Simulation summary

At the r²SCAN+rVV10 level, the band of the O-H stretch of weakly hydrogen-bonded OH bonded to Ga (the lower in wavenumber of 2 such; 5 modes per cell) on GaN(0001) with a full mixed monolayer on the first-layer Ga atoms (75% OH, 25% H2O) (slab model with a cell area of 1.0 nm²) (remark: the slab has an unscreened polarization field) shows a harmonic wavenumber (intensity-weighted mean) of 3668 cm-1 and a harmonic wavenumber with D in place of H of 2670 cm-1.
According to PBEsol, the band of the rock of CH3 bonded to N (mixed with the antisymmetric N-C stretch of CH3 bonded to N; the 3rd highest in wavenumber of 3 such; 6 modes per cell) at the reacting site after the step O-H* + Hf(NMe2)4 → O-Hf(NMe2)3* + HNMe2 on Ge(100)-(2×1) with coadsorbed OH and H (one pair per dimer, all OH along one edge of the dimer row) (slab model with a cell area of 1.3 nm²) (remark: another conformer than in r2SCAN+rVV10; the product may have lower forms) has a harmonic wavenumber (intensity-weighted mean) of 1037 cm-1.
At the RPBE level, the (V_W–O_Se) defect complex in 2H-Se2W (2H polytype, at the measured lattice, charge -1, Cs symmetry, local vibrational mode: the 2nd highest of 4, an asymmetric W-O-W stretch) (remark: the ground state's spin is unsure) shows a harmonic wavenumber of 450 cm-1.
At the rev-vdW-DF2 level, the band of the antisymmetric deformation of BH3 bonded to Si (the lower in wavenumber of 2 such; one mode per cell) at the reacting site after the step B2H6(g) → BH3* + BH3(g) (at two neighbouring top atoms (bare Si and bare Si)) on otherwise H-terminated Si(111) (slab model with a cell area of 1.2 nm²) (remark: the product may have lower forms) shows a harmonic wavenumber of 1018 cm-1.
According to rev-vdW-DF2, the band of the torsion of OH bonded to B (mixed with the bend of OH bonded to Hf and Si; one mode per cell) at the reacting site after the step B-O-H* + Hf(NMe2)4 → B-O-Hf(NMe2)3* + HNMe2 (earlier: BCl3 binds at O-H and loses Cl as HCl, then H2O replaces the grafted group's Cl with OH, releasing HCl (twice)) on SiO2(101) (α-cristobalite, 4.9 single silanols/nm²) (slab model with a cell area of 1.6 nm²) (remark: such values missed their lab check in r2SCAN+rVV10; the product may have lower forms; less sure, as it couples to atoms that were held) has a harmonic wavenumber of 491 cm-1.
At the rev-vdW-DF2 level, the band of the skeletal bend at Si bonded to C, two Cl and two O (one mode per cell) at the reacting site after the step O-H* + Si(nPr)Cl3 → O-Si(nPr)Cl2* + HCl on hydroxylated m-HfO2(-111) with 2.3 terminal and 2.3 bridging OH groups per nm² (slab model with a cell area of 1.3 nm²) (remark: such values missed their lab check in r2SCAN+rVV10; the product may have lower forms) shows a harmonic wavenumber of 402 cm-1.
According to PBEsol, the band of the bend of CH bonded to two C and Ru (mixed with the C-C stretch of CH bonded to two C and Ru; the 4th highest in wavenumber of 6 such; 2 modes per cell) at the reacting site after the step RuCp2 → Ru(C5H5)* + C5H5* on adsorbate-free Mo(110) (slab model with a cell area of 1.1 nm²) (remark: such values missed their lab check in r2SCAN+rVV10; the product may have lower forms) has a harmonic wavenumber (intensity-weighted mean) of 991 cm-1.
According to r²SCAN+rVV10, the band of the O-H stretch of weakly hydrogen-bonded OH bonded to two La (mixed with the O-H stretch of OH bonded to three La; one mode per cell) on hexagonal La2O3(0001) hydroxylated to 10.0 OH groups per nm² (slab model with a cell area of 1.2 nm²) (remark: such values missed their lab check in r2SCAN+rVV10; one of several forms of this termination) has a harmonic wavenumber of 3797 cm-1 and a harmonic wavenumber with D in place of H of 2763 cm-1.
At the r²SCAN+rVV10 level, the band of the scissor of CH2 bonded to C and Ru (mixed with the antisymmetric deformation of CH3 bonded to Pt; C-C stretch of CH2 bonded to C and Ru; one mode per cell) at the reacting site after the step Pt(MeCp)Me3 → C9H15Pt* + H* (Pt(MeCp)Me3 dissociates at a C-H bond of the ring's methyl) on adsorbate-free Ru(0001) (slab model with a cell area of 1.0 nm²) (remark: such values missed their lab check in r2SCAN+rVV10; the product may have lower forms) shows a harmonic wavenumber of 1453 cm-1.
At the PBEsol level, the band of the O-H stretch of hydrogen-bonded OH bonded to Mo (one mode per cell) at the reacting site after the step O-MoO2Cl* + H2O → O-MoO2(OH)* + HCl (earlier: MoO2Cl2 binds at O-H and loses Cl as HCl) on a-InGaZnO4 with 6.9 surface OH sites per nm² (slab model with a cell area of 1.2 nm²) (remark: such values missed their lab check in r2SCAN+rVV10; one small patch, and a learned potential made the glass; the product may have lower forms) shows a harmonic wavenumber of 1202 cm-1.
At the HSE06 at r²SCAN's lattice level, the (Ti_Si–Mg_Si) defect complex in 4H-CSi (4H polytype, charge -1, C1 symmetry, local vibrational mode: the 3rd highest of 4, mostly of atoms other than the defect's Mg, in a phonon gap) (remark: its lab check passed, but had no case like this) shows a harmonic wavenumber of 675 cm-1.
According to rev-vdW-DF2, the band of the bend of CH bonded to two C and Ru (mixed with the C-C stretch of CH bonded to two C and Ru; wag of CH2 bonded to two C; the highest in wavenumber of 7 such; 2 modes per cell) at the reacting site after the step Ru(chd)(CO)3 → Ru(chd)(CO)2* + CO (chd = 1,3-cyclohexadiene) on surface-hydroxylated α-Al2O3(0001) with bridge-bonded OH at an areal density of 15.3 nm⁻² (slab model with a cell area of 1.4 nm²) (remark: such values missed their lab check in r2SCAN+rVV10; the product may have lower forms) has a harmonic wavenumber (intensity-weighted mean) of 1390 cm-1.